bismuth-I by DFT-LDA => density of states within about 0.2 eV of the Fermi level 0.081 states/eV per atom, energy relative to the Cmce structure -94.30 meV/atom
Li2I3 (space group R-3c) by GGA-PBEsol => density 4.597 g/cm³, mean distance to the nearest neighbour 2.825 Å, lattice constant a 7.383 Å, lattice constant c 18.12 Å, mean distance from the Li site to its 6 nearest neighbours 2.884 Å
InSe, sheet, +4% uniaxial strain along a shortest lattice vector, other dimensions held by GGA-PBE => ionization potential 5.45 eV
Ru7Rh3 (space group P3m1), +2% biaxial strain in the (10-10) plane by PET-MAD-S 1.6 (machine-learned potential) => energy relative to the unstrained cell 16.73 meV/atom, mean in-plane stress, positive in tension 9.753 GPa
Ru2Cl3I3 (space group Amm2) by r²SCAN (remark: doubtful: it includes the strain energy of another functional's geometry) => formation energy -0.52 eV/atom
Pb3SSe2 (space group C2/m), (001) in-plane biaxial strain of +3.6% by HSEsol => theoretical band gap 0.43 eV
In7AlN8 (space group Pm) by PBE+D3 (remark: doubtful: it includes the strain energy of another functional's geometry) => formation energy -0.13 eV/atom
GaB4P5 (space group Imm2), pressurized to 0.5 GPa by PBE0@PBE (remark: doubtful: the step to a band edge, which was taken from another method's bands, may not hold here) => theoretical band gap 1.62 eV